Computed values

We ran HSE on Y on C's site in C [Fd-3m] (net spin 1 μB at charge 0 and 0 μB at charge -1) and found that its generalized coordinate change ΔQ, charge states 0/-1 is 2.97 amu^½ Å and its max. atomic displacement, 0/-1 is 0.29 angstrom.